Simulation summary

Compound	Symmetry	System	Functional	Remark	Result
amorphous Ga-Zn-O with Ga:Zn = 2:1	-	O atom (neighbours Ga at 1.85 Å (which has 4 O), Ga at 1.87 Å (3 O), Zn at 2.17 Å (6 O); 2.92 Å from the defect) at an O vacancy (charge 0; the missing O was bonded to 2 Ga and 1 Zn; nearest metals Ga at 1.5 Å, Ga at 1.7 Å, Zn at 2.2 Å, Ga at 3.2 Å and Ga at 3.3 Å), 1 eV broadening, energy scale calibrated to ZnO's measured peak	r2SCAN with half a core hole	not checked against measurements; a learned potential made the glass	O K-edge absorption intensity at the top of peak 1 of 4 (as a cross section) 0.54 Mb; O K-edge XAS intensity at the top of peak 2 of 4 (as a cross section) 0.98 Mb; O K-edge NEXAFS cross section at the 3rd of 4 maxima 1.04 Mb; σ_abs at the 4th of 4 O K-edge maxima 0.77 Mb
a regular O atom near the interface of amorphous SiO2 on rutile SnO2(101)	-	0.8 Å into the amorphous SiO2 from interface 1, total charge +1, reaction: O-H → H on another O, sought towards the channel's middle	DFT-r2SCAN	one path at one site in one model; a route with other bond changes is lower; only H's modes are counted; not checked against measurements	zero-point energy contribution to the forward reaction barrier for hydrogen (¹H) -0.124 eV; ΔZPE of the forward barrier for D -0.088 eV; ΔE_ZPE,rev (H) -0.133 eV; ΔZPE of the reverse barrier with deuterium -0.094 eV; change in reaction energy due to zero-point energy, for hydrogen 0.009 eV; ZPE(final state) − ZPE(initial state), D isotope 0.007 eV
amorphous Ga-Zn-O with Ga:Zn = 1:2	-	hydroxyl's H at interstitial H (charge +1)	DFT-r2SCAN	such values missed their lab check, which had only other elements; a learned potential made the glass; most sites include a lasting rearrangement of the glass	site-averaged ²H quadrupolar coupling magnitude abs(C_Q) over 3 sites with the host O bonded to 2 Zn 0.259 MHz; site-averaged ²H quadrupolar coupling magnitude abs(C_Q) over 9 sites with the host O bonded to 3 Zn 0.259 MHz
quartz (silicon dioxide)	P3₂21	Ga_Si–Liᵢ pair, in its lowest form at each charge	DFT-HSE06	not checked against measurements	relaxation volume at charge +1, Fermi level at the top of the valence band 13.3 Å3; relaxation volume (charge state +1, electron reservoir at the CBM) 30.1 Å3
oxidation of the Ge–Si bond in GeH(SiH₃)₂-SiH₃ (a cluster model of SiGe) by aqueous H₂O₂ in the presence of HCl	-	3 further explicit waters, etchant at 1 mol/L, its parts already together, one-step oxidation	r2SCAN-D4/SMD//B3LYP-D4	this method missed its lab check; another saddle is lower in this method; ωB97M-V's barriers for Ge and SiGe are far above those from measured etch rates	Gibbs free energy barrier at 25 °C (largest rise from the reactants or any preceding minimum) 93.5 kJ/mol; log10 of the per-bond transition state theory rate in s⁻¹ at 25 °C with 1 M preformed etchant complex -3.6
freestanding ZrO₂ membrane with (001) faces and 6 cation layers, derived from the monoclinic P21/c polymorph	-	2×1 cell, bare, doped with 1 Ba for Zr and 1 O vacancy per 54 Å² cell, dopants in the second cation layer	PBEsol on r2SCAN+rVV10 geometries	not checked against measurements; includes a lasting rearrangement of the host	solution energy per Ba from rock-salt (B1) BaO, precipitating monoclinic ZrO₂ 0.384 eV per Ba; change in E_vac(dopant side) − E_vac(far side) due to doping -0.46 eV
anatase TiO2	I41/amd	F on O's site next to N on O's site, charge +1, spin 1/2, about Cs symmetry, nucleus: Ti with 4 O at 1.81 to 1.98 Å, 1 N at 2.05 Å and 1 F at 2.12 Å, 2.05 Å from the atom with the most spin	DD-PBE0 on HSE06 geometries	this charge is never the stable one	isotropic HFCC of titanium-47 4.74 MHz; ⁴⁷Ti anisotropic hyperfine coupling b (A∥ = a + 2b) 0.48 MHz; ⁴⁷Ti quadrupolar coupling constant 30.0 MHz; N↑ − N↓ in the atom's Voronoi cell 0.009 electrons
Ru₆₅Nb₃₅ in amorphous form	-	melt-quenched	LDA on PBEsol geometries	a learned potential made the glass	density of states at the Fermi energy N(E_F) 0.92 states/(eV atom)